Simulation summary

According to r²SCAN, the (11-21) surface of Ni4RhIn (P3m1) has a surface energy of 1.68 J m⁻².